Computed values

harmonic transition-state theory on RPBE//rev-vdW-DF2 gives the reaction SiH(CH3)3* → Si(CH3)3* + H* on Mo(110) (remark: the path may rise further; it probably has a faster way to split; only an estimate, as no saddle converged) a log10 of the reverse rate constant in s⁻¹ at 300 °C, per site at unit coverages of 0.3 and a log10 of the reactive sticking coefficient at 300 °C of -10.9.

harmonic transition-state theory on RPBE//rev-vdW-DF2 predicts that the reaction CH3C(CH3)NH* → CH3C(CH3)N* + H* on Al-terminated Al3Ta(110) (remark: a structure isn't fully relaxed; the program warned about an electronic state; a lower minimum than the products' lies just after the saddle) has a log10 of the reverse rate constant in s⁻¹ at 300 °C, per site at unit coverages of 1.5.

harmonic transition-state theory on r²SCAN+rVV10//rev-vdW-DF2 gives the bond scission of adsorbed SiHF that gives SiH* and F* on ruthenium (0001) (remark: the same calculation in rev-vdW-DF2 missed its lab check on barriers; the barrier may be far too high, as the path may not begin at the reactant's lowest pose) a log10 of the reverse rate constant in s⁻¹ at 300 °C, per site at unit coverages of 9.0.

harmonic transition-state theory on RPBE//rev-vdW-DF2 gives the elementary step Mo(NH)Cl3* → Mo(HCl)NCl2* on β-Mo2N(001) with Mo/N termination (remark: a bond is so stretched that an adsorbate may be little more than its pieces; no saddle was found on the path) a log10(k_−1/s⁻¹), reverse step, T = 300 °C of 13.1.

harmonic transition-state theory on rev-vdW-DF2 predicts that BC* dissociation into B* and C* on the Si-terminated CoSi2(111) surface (remark: this method missed its lab check on barriers; the surface itself rearranges) has a log10 of the reverse rate constant in s⁻¹ at 300 °C, per site at unit coverages of 7.9.

harmonic transition-state theory on optB88-vdW//rev-vdW-DF2 gives Si3H8(ads) → SiH3SiH2SiH2(ads) + H(ads) on Si-terminated IrSi(011) (axes b < a < c) (remark: the same calculation in rev-vdW-DF2 missed its lab check on barriers; an adsorbate has partly split; it probably has a faster way to split; no saddle was found on the path) a log10 of the reverse rate constant in s⁻¹ at 300 °C, per site at unit coverages of -1.0.

harmonic transition-state theory on r²SCAN+rVV10//rev-vdW-DF2 gives surface decomposition of MoOBr4* to MoOBr3* + Br* on the Si termination of tetragonal-phase MoSi2(112) (remark: the same calculation in rev-vdW-DF2 missed its lab check on barriers; further bonds break past the saddle) a log10 of the reverse rate constant in s⁻¹ at 300 °C, per site at unit coverages of -2.0 and a log10 of the reactive sticking coefficient at 300 °C of 0.0.

harmonic transition-state theory on RPBE//rev-vdW-DF2 gives the reaction SiCl2F2* → SiCl2F* + F* on Si-terminated NbSi2(10-12) a log10 of the reverse rate constant in s⁻¹ at 300 °C, per site at unit coverages of 3.5 and a log10 of the reactive sticking coefficient at 300 °C of -15.1.

harmonic transition-state theory on rev-vdW-DF2 gives the reaction SiH3N(C(CH3)(NCH3))(CH3)* → Me-amd* + SiH3* on Ir(111) (Me-amd: N,N'-dimethylacetamidinate) (remark: this method missed its lab check on barriers; it probably has a faster way to split; only an estimate, as no saddle converged; a reactant or product has no intact minimum) a log10 of the reverse rate constant in s⁻¹ at 300 °C, per site at unit coverages of -6.3.

harmonic transition-state theory on optB88-vdW//rev-vdW-DF2 predicts that the reaction Si2H6* → SiH3SiH2* + H* on Ni/Si-terminated NiSi(111) (remark: the same calculation in rev-vdW-DF2 missed its lab check on barriers; no saddle was found on the path) has a log10 of the reverse rate constant in s⁻¹ at 300 °C, per site at unit coverages of -0.3 and a log10 of the reactive sticking coefficient at 300 °C of -1.2.

harmonic transition-state theory on optB88-vdW//rev-vdW-DF2 gives the reaction Si3H8* + I* → SiH3SiH2SiH2* + HI* on Si-terminated TaSi2(10-12) (remark: the same calculation in rev-vdW-DF2 missed its lab check on barriers; only an estimate, as no saddle converged) a log10 of the reverse rate constant in s⁻¹ at 300 °C, per site at unit coverages of 8.7.

harmonic transition-state theory on optB88-vdW//rev-vdW-DF2 gives *AlH(CH3)2 decomposition to *AlH(CH3) + *CH3 over the Al-terminated (001) facet of θ-phase CuAl2 with acetylacetonate (acac) preadsorbed at 2.2 nm⁻² (1.83 nm² cell, acac: acetylacetonate) (remark: the same calculation in rev-vdW-DF2 missed its lab check on clean surfaces' barriers; the surface itself rearranges; the layer rearranges into a higher form than its reference, and a lower one may exist; the layer has a lower arrangement that the search missed; counts from the reactant's rearranged layer) a log10 of the reverse rate constant in s⁻¹ at 300 °C, per site at unit coverages of 7.9.